Computed values

Magnesium-site technetium (TcMg) in MgO (magnesium oxide) in Fm-3m, no. 225 (charge +3, spin 1, about D4h symmetry, nucleus: Mg with 6 O at 2.03 to 2.18 Å, 3.06 Å from the atom with the most spin, mean of 8 alike) was studied in DD-PBE0 on HSE06 geometries (remark: the isotropic part lacks core polarization), where its ²⁵Mg Fermi contact term a_iso equals -0.94 MHz and its anisotropic ²⁵Mg hyperfine coupling constant b (A∥ = a + 2b) equals -0.20 MHz. Within r2SCAN+rVV10, lithium and hafnium co-doped zinc blende AlN, 2.08 at.% Li and 4.17 at.% Hf on the cation sublattice (no applied stress, one SQS realization with cell contents Al45Hf2LiN48) is found to have a mean Bader charge on Al atoms of 2.49 e, a mean Bader charge on Li atoms of 0.87 e, a mean Bader charge on Hf atoms of 2.29 e and a mean Bader charge on N atoms of -2.45 e. A C atom (in a molecule with no bond to the surface; bonded to 3 C and Ru; one of 2 alike) of intact adsorbed Ru(EtCp)2 on amorphous Si3N4 slab terminated by NH2 (4.3 nm⁻²) and NH (4.3 nm⁻²) (0.86 nm⁻² coverage) was studied in PBEsol ΔSCF on r2SCAN+rVV10 geometries (remark: its lab check passed, but had no case like this; one small patch, and a learned potential made the glass; the surface is metastable, as it has a lower form), where its C 1s BE (vs. E_vac of the adsorbate-free surface, one-point calibration to experiment) equals 289.12 eV. Within PBE0-D3(BJ)/SMD//B3LYP-D4, the aqueous cleavage of the Hf-N bond of Hf(NH2)3-NHHf(NH2)3 (a cluster model of a nitrogen-rich nitride of Hf) by F⁻ (3 additional explicit waters, etchant concentration 1 mol/L, via initial coordination of the entering group to the metal) (remark: this method missed its lab check; another path, with a much lower barrier, may be taken instead; the metal has fewer neighbors than in many solids, so may react far more easily than its film; the metal may hold too few waters; ωB97M-V's barriers on metals are below measured ones; forms with a further bridge, which can be much lower, were left out) is found to have a Gibbs free energy barrier at 25 °C (largest rise from the reactants or any preceding minimum) of 50.0 kJ/mol and a lg(k/s⁻¹) per bond from Eyring theory at 25 °C and c(etchant) = 1 mol/L of 4.0. The etch step (*Si)2(*SiH)SiF + HF(g) + H2O(g) → (*Si)(*SiH)SiF2 + *SiH + H2O(g) (HF breaking the Si-Si back bond, with H2O as the proton's relay; doped with As; As in place of a subsurface Si, two bonds from the site) on (100) silicon with a 2×1 dimer reconstruction and every dimer atom singly H-terminated (periodic slab with a lateral area of 1.18 nm²) was studied in r2SCAN+rVV10 (remark: a state is metallic, and so sensitive to the k-mesh), where its zero-point energy correction to the barrier relative to the adsorbed reactant equals -0.15 eV, its ZPE correction to the transition-state energy relative to the separated reactants equals 0.01 eV and its zero-point correction ΔE_ZPE to the adsorption energy of the co-adsorbed reactant pair equals 0.17 eV. Within GGA-PBEsol, vacancy-compensated La-doped Pca2₁ HfO2, La on 6.25% of cation sites and vacancies on 1.56% of O sites (Hf30La2O63 SQS (one configuration), (001) film strained biaxially by -1%, collective polarization reversal, o-t-o path) (remark: the same calculation in r2SCAN+rVV10 missed its lab check; the tetragonal structure is distorted; real films switch at far lower fields) is found to have a forward intrinsic coercive field (maximum-slope estimate from the switching path) of 19.8 MV/cm and a backward intrinsic coercive field (maximum-slope estimate from the switching path) of 9.9 MV/cm. An O atom (bonded to 1 Si at 1.60 Å and 1 La at 2.20 Å with an angle of 137°; bonded to the added La; 4.5 Å into the amorphous SiO2 from the electrode's outer plane) at La on Si's site (3.0 Å into the amorphous SiO2 from the electrode's outer plane) in a stack of amorphous SiO2 capacitor with W(110) electrodes and 1.8 excess O atoms per nm² was studied in PBEsol ΔSCF on r2SCAN geometries (remark: atoms' shifts narrowly missed their lab check; one small model of the interface; the stack has a lower, rebuilt form; includes a wider rearrangement of the stack; atoms move off their sites; the shift's zero is unsure by a few tenths of an eV), where its O 1s binding energy shift with respect to the average in defect-free amorphous SiO2 at 3–5.5 Å from the metal equals -1.83 eV, its initial-state contribution to the O 1s core-level shift relative to the average line 3 to 5.5 Å from the metal in defect-free amorphous SiO2 equals -1.18 eV and its final-state contribution to the O 1s core-level shift relative to the average line 3 to 5.5 Å from the metal in defect-free amorphous SiO2 equals -0.65 eV. Within RPBE ΔSCF on r2SCAN+rVV10 geometries, a surface Pt atom (bonded to 9 Pt, and to N of the adsorbate; 0.4 Å above the adsorbate-free surface's top heavy atom; one of 3 alike) beside intact adsorbed HfCp(NMe2)3 on adsorbate-free Pt(111) (0.94 nm⁻² coverage) (remark: its lab check passed, but had no case like this) is found to have a Pt 4f7/2 core-level binding energy relative to E_F (calibrated against one experimental peak) of 71.41 eV and a Pt 4f7/2 core-level shift with respect to the substrate line of 0.35 eV. The reaction Al-O + HCl → Al-Cl + H-O of one molecule with one Al-O bond in amorphous LaAlO3 (at one 1.73 Å bond picked as typical, with the attacked Al bonded to 4 O, and the leaving O to 2 Al and 2 La at angles of 84°, 118° and 131° to the bond) was studied in r2SCAN on r2SCAN+rVV10 geometries (remark: the same calculation in r2SCAN+rVV10 missed its lab check on reaction energies; a learned potential made the glass; other bonds change too; the search is unsure in glasses with a metal; the molecule falls apart with no barrier; the attacked bond doesn't fully break; includes a lasting rearrangement of the glass), where its product-state energy with the free molecule plus empty glass as the zero of energy (negative = more stable) equals 1.03 eV. A free-standing 1.69 nm thick (110) film of Al2Sc in Fd-3m (13 atomic layers, both faces Al-terminated) was studied in PBEsol on rescaled r2SCAN geometries (remark: not checked against measurements), where its excess energy with respect to bulk at 0 K with metallic aluminum as the reference for surplus atoms equals 0.195 eV/atom and its E_excess/A_nominal at 0 K (surplus atoms vs. metallic Al) equals 1.48 J m-2. the reaction Co(tmeda)Cl2* → Co(CH3N(CH2)CH2CH2N(CH3)CH3)Cl2* + H* on Si-terminated CoSi2(111) (tmeda: tetramethylethylenediamine) was studied in optB88-vdW//rev-vdW-DF2 (remark: this method puts whole depositions too far uphill), where its surface reaction energy ΔE, each adsorbate in its own cell equals 0.20 eV. Aluminum-site hafnium neighboring aluminum-site magnesium (HfAl–MgAl) in alpha-alumina (charge -1, spin 1/2, about C3 symmetry, nucleus: Al with 6 O at 1.85 to 1.98 Å, 5.07 Å from the atom with the most spin, mean of 3 alike) was studied in HSE, where its quadrupole coupling constant C_Q(²⁷Al) equals 2.44 MHz, its quadrupole asymmetry parameter equals 0.12 and its spin-up minus spin-down electron count in the atom's Voronoi cell equals 0.001 electrons. the surface reaction Al(C2H5)3(ads) + RuCl2(CO)3(ads) → Al(C2H5)3Cl(ads) + RuCl(CO)3(ads) on Al/Ru-terminated RuAl(110) was studied in RPBE//rev-vdW-DF2 (remark: this method puts whole depositions too far uphill; a bond is so stretched that an adsorbate may be little more than its pieces), where its surface reaction energy ΔE, each adsorbate in its own cell equals 0.08 eV. Ir on Zn's site in wurtzite ZnO in P63mc (charge +1, spin 1, about Cs symmetry, nucleus: Zn with 4 O at 1.96 to 1.97 Å, 3.43 Å from the atom with the most spin, mean of 2 alike) was studied in r2SCAN on HSE06 geometries (remark: the isotropic part lacks core polarization), where its a_iso(⁶⁷Zn) equals 3.81 MHz and its ⁶⁷Zn anisotropic hyperfine constant b (A∥ = a + 2b) equals 0.49 MHz. Within HSE06 on r2SCAN geometries, an O atom (bonded to 1 Ga and 2 Zn at 1.83 to 1.90 Å) in amorphous Ga-Zn oxide (Ga:Zn = 1:2) (defect-free, quenched sample 6) (remark: such values missed their lab check; a learned potential made the glass) is found to have a NQCC C_Q for ¹⁷O of 4.64 MHz. Within r2SCAN+rVV10, the etch step *In + *PH2 + HBr(g) → *In-Br + PH3(g) (HBr turning PH2 into PH3; once the site has reacted with 2 HBr) on bare (110) facet of InP (lateral cell area of 1.47 nm²) (remark: the reference surface relaxed to a lower form) is found to have an In-Br separation at the saddle point (bond formed in the reaction) of 3.05 Å, a P-H separation at the saddle point (bond formed in the reaction) of 2.46 Å, a Br-H separation at the saddle point (bond broken in the reaction) of 1.44 Å, a P-In interatomic distance at the saddle point, shorter of two bonds the reaction breaks of 2.58 Å, a P-In interatomic distance at the saddle point, longer of two bonds the reaction breaks of 3.17 Å and a lower bound on the imaginary frequency of the transition state of 106 1/cm.